Calculated properties

With DFT-r2SCAN, we obtain for AgGa5Se4S4 in P-42m a distance to the next valence band of 0.00 eV. Calculations on ZnCd$_4$Ca$_3$O$_8$ in C2/m with DFT-r2SCAN yield a distance to the next valence band of 0.26 eV. Calculations on PrCd3P3 in P63/mmc with DFT-r2SCAN yield a distance to the next valence band of 0.00 eV. Calculations on Al$_2$Ca$_3$N$_4$ in C2/m with DFT-r2SCAN yield a distance to the next valence band of 0.37 eV. With DFT-r2SCAN, we obtain for Na2AgAsO4 in Pmn21 a distance to the next valence band of 0.00 eV. Calculations on C$_8$H$_{24}$InPSi$_2$ in P-1 with r2SCAN+rVV10 yield a distance to the next valence band of 0.25 eV. Calculations on LiNO3·3H2O in Cmcm with r2SCAN+rVV10 yield a distance to the next valence band of 0.00 eV. Calculations on C$_6$H$_{14}$Cl$_3$N$_2$NaO$_8$ in P-1 with r2SCAN+rVV10 yield a distance to the next valence band of 0.10 eV.